DFT results

crystal, symmetry, system, functional, remark, result
Y₂ScAlN₄, "I-4, no. 82", "oxygen dopant on a nitrogen site, O doping level: 25%", PBEsol, -, net μ_spin per cell 0.974 μ_B; highest spin magnetic moment among all atomic sites 0.226 μ_B
Fe₅GaAl₂, "I4/mmm, no. 139", "neutral aluminum-on-gallium antisite defect, 32-atom host supercell, chemical potentials taken from the elemental phases", r2SCAN, doubtful: it relaxed to a cell whose proportions differ from the given one's by over 8%, formation energy E_f -0.33 eV
Mg₆CuGa₂, "P-62m, no. 189", "neutral gallium-on-magnesium antisite defect (13-fold site), 27-atom supercell", PBEsol, -, DOS near EF (about ±0.4 eV) 0.379 states/eV per atom
ordered Ge₀.₆₂₅Si₀.₃₇₅, "P-4m2, no. 115", "phosphorus dopant on a germanium site (site 3 of 3), on 1 of 20 sublattice sites", r2SCAN, -, ΔE_sub 0.62 eV
KNaPdSe₂, "Cmc2₁, no. 36", -, HSE06, -, calculated minimum direct band gap 2.345 eV; orientationally averaged effective hole mass (harmonic average) 1.137 m0
Ta₈Pt, "I4/mmm, no. 139", -, PBEsol, -, E_f -0.20 eV/atom
NiZnAl₄, "Fddd, no. 70", "iron dopant on an aluminum site, on 1 of 16 sublattice sites", HSE06, -, ΔE_sub 1.15 eV
MnCu₃Te₄, "P-43m, no. 215", "neutral copper monovacancy, 32-atom supercell", HSE12, -, net μ_spin per cell 9.836 μ_B; highest spin magnetic moment among all atomic sites 4.108 μ_B
RuPt₈, "I4/mmm, no. 139", "(110) surface plane, film thickness 5.9 Å", vdW-DF-cx, -, DOS near EF (about ±0.2 eV) 1.683 states/eV per atom
Y₃Sc₂, -, "(001) surface slab, ~8 Å thick ({11-21} of the parent hexagonal lattice), outermost Sc replaced by La", r2SCAN, -, workfunction 2.69 eV
Ti₃Ir₂Ge₃, "P-62m, no. 189", "(10-10) surface plane, film thickness 12.2 Å", r2SCAN+SOC, -, workfunction 4.64 eV
Mg2Pt9Ag, P4/mmm, -, r2SCAN, -, cell parameter a 3.937 angstrom; cell parameter along the c axis 11.86 angstrom
MgCdHg₃S₅, "R3m, no. 160", "(11-20) surface plane, film thickness 6.2 Å", HSEsol, -, calculated band-gap energy 2.20 eV
Ba₄P₂O, "Cmce, no. 64", "(110) surface plane, film thickness 13.0 Å", HSE06, -, calculated minimum direct band gap 1.442 eV
MnRh₃Ga₂, "P-3m1, no. 164", "(11-20) surface plane, film thickness 4.2 Å", PBEsol, -, nearest-neighbor distance averaged over all atoms 2.550 angstrom; film thickness measured between the outermost atomic centers 2.314 angstrom; smallest interatomic separation 2.544 angstrom
Mo₂CrIr₅, "Amm2, no. 38", "neutral molybdenum-on-iridium antisite defect (site 2 of 3), 32-atom supercell", MS0, -, DOS near EF (about ±0.4 eV) 0.676 states/eV per atom
Sc₅AsSe₅, "C2/m, no. 12", -, PBEsol, without LO-TO splitting, maximum zone-center phonon frequency (no LO-TO splitting) 269 1/cm
CaZn, "R-3m, no. 166", "(11-20) surface plane, film thickness 6.5 Å", r2SCAN, -, surface energy per unit area 0.78 J/m2
Ru₃Ir, "Imm2, no. 44", "(100) surface plane, film thickness 6.8 Å", PBEsol, -, DOS near EF (about ±0.2 eV) 1.306 states/eV per atom
SrAu₃Si₂, "C2/m, no. 12", "(100) surface plane, film thickness 21.9 Å", r2SCAN, -, calculated band-gap energy 0.00 eV
YScSe₂, "Cm, no. 8", -, MS0, -, atomic volume 22.4 Å³ per atom
IrCo₄Pt, "P-3m1, no. 164", -, r2SCAN, -, DOS near EF (about ±0.2 eV) 0.921 states/eV per atom; spin polarization ratio near the Fermi energy -64.89 %; Voigt–Reuss–Hill shear modulus 115.4 GPa; aggregate Young's modulus Y (VRH) 298.2 GPa; elastic constant C11 447.9 GPa; elastic constant C12 160.3 GPa
V₂TiMoS₈, "Pmm2, no. 25", -, r2SCAN+D3(BJ), -, DOS near EF (about ±0.4 eV) 0.375 states/eV per atom; spin polarization ratio near the Fermi energy 21.81 %; highest spin magnetic moment among all atomic sites 0.889 μ_B
Ta2Se, P4/nmm, "Y substituting for Ta (14-fold site), 1 in 16", MGGAC, -, DOS near EF (about ±0.4 eV) 0.483 states/eV per atom